According to DFT-LDA, CCr4PZn2 in P-3m1, No. 164 (remark: doubtful) has a largest local magnetic moment (spin contribution) of 0.000 μ_B. According to PET-OMat-S (machine-learned potential), GaNi2Y in P63/mmc, No. 194 (ε_biax = -3% in the (0001) plane) has an E_strained − E_unstrained of 23.23 meV atom⁻¹ and a direction-averaged in-plane stress σip (positive for tension) of -7.762 GPa. At the HSE level, IrPdNi4Ge4Si2 in I4mm (+0.8% biaxial strain in the (100) plane) shows an average volume per atom of 13.8 A^3/atom. At the GGA-PBEsol level, O2Pu2S in P-3m1, No. 164 (ε = +2.4% along [0001], all other strain components zero) shows an average nearest-neighbour interatomic distance of 2.410 Å, a shortest S–neighbor distance in the first coordination shell of 2.874 Å and a longest center-to-vertex distance in the S coordination polyhedron of 2.874 Å. According to GGA-PBEsol, GeNiSiZr2 in C2/m, No. 12 (remark: without LO-TO splitting) has a highest optical phonon frequency at Γ of 415 cm-1. At the GGA-PBEsol level, CoPdAu2In in P3m1 (+2% uniaxial strain along [0001], other dimensions held) shows an electronic density of states near the Fermi level (within about 0.4 eV) of 0.945 states/eV per atom, a largest local magnetic moment (spin contribution) of 1.891 μ_B, an E_strained − E_unstrained of 4.558 meV atom⁻¹ and a uniaxial stress (+ tensile, − compressive) of 3.943 GPa. According to HSE, Fe4GaGeIr2 in P-4m2, No. 115 has a calculated band gap of 0.00 eV. According to CHGNet 0.3.0 (machine-learned potential), Ca2Cu6P5 in I4/mmm, No. 139 (ε_biax = -0.8% in the (001) plane) has an average volume per atom of 15.1 A^3/atom.